Simulation summary

| Compound | Case | Theory | Remark | Result |
|---|---|---|---|---|
| CrB-type SiY | - | RPBE | not checked against measurements | squared Drude plasma energy (along a) 3.97 eV²; squared Drude plasma energy (along b) 7.36 eV²; squared Drude plasma energy (along c) 28.2 eV² |
| amorphous In-Ga-Zn oxide (In:Ga:Zn = 1:4:1) | Ga atom (neighbours O at 1.87, 1.88, 1.97 and 2.00 Å; nearest metal Ga at 2.94 Å; 4.05 Å from the defect) with the most spin in its sphere at an O vacancy holding one H (charge 0; as H on metal; the missing O was bonded to 1 In, 2 Ga and 1 Zn; nearest metals Ga at 1.8 Å, Zn at 2.1 Å, In at 2.3 Å, Ga at 2.5 Å and Ga at 3.5 Å) | HSE06 on r2SCAN geometries | not checked against measurements; a learned potential made the glass; it may ionize in a larger cell; this method's Ga and In couplings were 30 to 70% too small in two measured radicals; the isotropic part lacks core polarization; this form is never the stable one in HSE06 | isotropic ⁶⁹Ga hyperfine coupling 2558 MHz; principal ⁶⁹Ga hyperfine value (smallest in size) 2501 MHz; principal ⁶⁹Ga hyperfine value (middle in size) 2502 MHz; principal ⁶⁹Ga hyperfine value (largest in size) 2671 MHz |
| MoSi2 | (1 1 -1) surface, C11b structure, unreconstructed, vicinal to (110), third lowest-energy edge termination in PBEsol at midway chemical potentials, whose least coordinated atom is Mo with 5 neighbours, with 1 fewer Si atom per period than the crystal and its terraces would have | LDA on rescaled PBEsol geometries | not checked against measurements | work function 3.93 eV |
| gas-phase reaction SiH3Et → SiH2 + C2H6 | - | PBE0-D3(BJ) | - | magnitude of the transition state's imaginary frequency 1194 cm-1; Si-H distance in the transition state (breaking bond) 1.501 Å; Si-C distance in the transition state (breaking bond) 2.265 Å; C-H distance in the transition state (forming bond) 1.554 Å |
| O_i in the W(110)-electrode/amorphous HfO2/W(110)-electrode stack with 6.2 nm⁻² of excess O | d = 1.3 Å from the electrode's outermost plane, interface 1, 8.8×10¹³ cm^-2 | r²SCAN | one site in one model | number of Bader electrons that the electrode gains from the defect -1.00; length of the O atom's shortest bond, to W 2.03 Å; Bader charge of the O atom -1.14 e |
| gas-phase abstraction TaH3Cp2 + OH → TaH2Cp2 + H2O | - | PW6B95-D3(BJ)//ωB97X-D3(BJ) | the same calculation in ωB97M-V missed its lab check on transition metals' reaction enthalpies; strong spin-orbit coupling is left out | reaction enthalpy at 298 K -223.3 kJ/mol |
| La-doped 180° (010) domain wall (La on the Hf site) in the polar orthorhombic Pca2_1 phase of Hf0.5Zr0.5O2 | with the tetragonal pattern kept and the polar layers in register, cations ordered in planes that alternate along c, at -2% biaxial strain across the polar axis, charge -1, defect at (0, 0, 0) of the non-polar parent's cell, one defect per 53 Å² of wall, wall moving with oxygen staying in its cation tetrahedron | r2SCAN+rVV10 | not checked against measurements | barrier for the same area of wall without the defect 0.116 eV |
| GaN | substitutional oxygen impurity at the nitrogen site neighboring a vacant gallium site, defect charge -1, electron spin 1/2, point symmetry ~C1 | r2SCAN on HSE06 geometries | - | net spin on all the Ga atoms -0.02 electrons; net spin on all the N atoms 1.02 electrons; net spin on all the O atoms 0.00 electrons |
| V_O defect in amorphous Ga2O3 | averaged across sites | HISS | a learned potential made the glass; not checked against measurements | lowest single-hop barrier (charge +2, the vacancy moves) 0.62 eV |
| elementary step N2H4* + * → NH2NH* + H* on Mo(321) | - | optB88-vdW//rev-vdW-DF2 | not checked against measurements | reaction energy (each species adsorbed separately) -1.15 eV |
| the gas-phase dissociative ionization e⁻ + ZnCl(OCH2CF3) → ZnCl + OCH2CF3⁺ (rearranged) + 2 e⁻ | - | B2GP-PLYP-D3(BJ)//ωB97X-D3(BJ) | not checked against measurements | thermochemical threshold energy at 0 K 11.55 eV |
| SiCl2N(C(CH3)(NCH3))(CH3) adsorbed on Si-terminated IrSi(011) (axes b < a < c) | - | RPBE//rev-vdW-DF2 | the same calculation in rev-vdW-DF2 missed its lab check; some starts fell apart, so it may be short-lived | formation energy (against CH4(g), NH3(g), SiH4(g), HCl(g) and H2(g)) 2.43 eV |